Calculated properties

LDA gives an anti-aligned HfS2 bilayer with a lateral offset midway between those of AbC AcB and AbC BaC stacking (sites labeled bottom to top, uppercase for anions, external vertical electric field D/ε0, upward taken as positive, frozen geometry) (remark: not checked against measurements) an energy relative to AbC AcB stacking at 2 V/nm of 11.30 meV per unit cell.
r2SCAN+rVV10 gives an antiparallel bilayer of SnSe2 midway between AbC AcB and AbC BaC stacking (sites lettered from the bottom, anions in capitals, in an applied vertical field D/ε0, positive upward, atoms held fixed) (remark: not checked against measurements) an energy relative to AbC AcB stacking at 2 V/nm of 19.81 meV per unit cell.